Calculated properties

NaSbSeTe, sheet / MACE-MPA-0 (machine-learned potential) / formation energy -0.54 eV/atom
In2AlSb3 (space group I-4m2) / GGA-PBEsol / formation energy -0.08 eV/atom